Simulation summary

crystal & symmetry & case & method & remark & result \\
\hline
YAuS$_{2}$ & P2/m & - & DFT-HSE06 & - & mean atomic volume 23.7 A^3/atom \\
HfGa$_{2}$ & P6/mmm & - & rMS-RPBEl & - & computed E$_{g}$ 0.00 eV \\
Ga$_{2}$Al$_{5}$As$_{7}$ & R3m & - & DFT-PBEsol & - & B$_{0}$ 71 GPa \\
PdAl & Pmmn & - & PET-OMat-S (machine-learned potential) & - & mean atomic volume 15.1 A^3/atom \\
BeZn$_{3}$Te$_{4}$ & P$\bar{4}$m2 & - & DFT-r2SCAN & without LO-TO splitting & maximum zone-center phonon frequency (no LO-TO splitting) 455 1/cm \\
Hf$_{2}$CdC & R$\bar{3}$m & - & PET-OMat-S (machine-learned potential) & - & mean atomic volume 17.7 A^3/atom \\
Ag$_{2}$HgSiSe$_{4}$ & Pmn2$_{1}$ & - & DFT (LDA) & doubtful: it includes the strain energy of another functional's geometry & formation energy from the elements -0.21 eV/atom \\
CuTi3B4 & Pmmm & - & r2SCAN-L & - & average DOS within approximately ±0.2 eV of the Fermi level 0.367 states/eV per atom \\
CaZnGa3 & I-4m2 & - & DFT-PBEsol & - & mean atomic volume 18.7 A^3/atom \\
SrCa$_{5}$P$_{3}$At$_{3}$ & Cm & at 6 GPa & DFT-r2SCAN & - & first-shell P bond distance (max.) 2.899 angstrom; (V − V$_{0}$)/V$_{0}$ -12.46 % \\
Zr$_{2}$SSe$_{2}$Te & P3m1 & - & rVV10 & - & average DOS within approximately ±0.2 eV of the Fermi level 0.244 states/eV per atom; shear modulus (VRH average) 20.25 GPa; modulus of elasticity (Hill average) 50.66 GPa; C$_{11}$ 94.27 GPa; C$_{12}$ 21.92 GPa; C$_{13}$ 13.11 GPa \\
Cs2LiInCl6 & P-3m1 & - & DFT-r2SCAN & - & total (electronic + ionic) dielectric constant 7.6 \\
Al$_{4}$PAs$_{2}$Sb & Pmm2 & - & DFT-HSE06 & doubtful: it includes the strain energy of another functional's geometry & formation energy from the elements -0.54 eV/atom \\
TiNb3C4 & Pm-3m & - & WC & - & average DOS within approximately ±0.2 eV of the Fermi level 0.336 states/eV per atom \\
InGaAlN$_{3}$ & P3m1 & at 10 GPa & DFT-PBEsol & - & minimum optical phonon frequency ω$_{min}$ at the Γ point (imaginary modes negative) 86.37 1/cm; average κ$_{L}$ at 300 K 76.35 W/(m K); phonon thermal conductivity κ$_{ph}$ in the plane normal to c at 300 K 92.95 W/(m K); c-axis component of the lattice thermal conductivity tensor at 300 K 43.15 W/(m K); lattice thermal conductivity (κ$_{xx}$ + κ$_{yy}$ + κ$_{zz}$)/3 at 300 K with one isotope per element 78.97 W/(m K) \\
Mg$_{2}$AuIn & Fm$\bar{3}$m & - & MACE-MPA-0 (machine-learned potential) & - & C$_{11}$ 53.86 GPa; C$_{12}$ 54.38 GPa; C$_{44}$ 30.04 GPa \\